[DFT (r2SCAN)] Mn4Pt5 in I4/mmm (remark: not the ground state): D(E) averaged from about 0.2 eV below to about 0.2 eV above EF = 0.382 states/eV per atom, spin polarization near the Fermi level = 1.38 %, maximum site-projected spin moment = 4.152 μB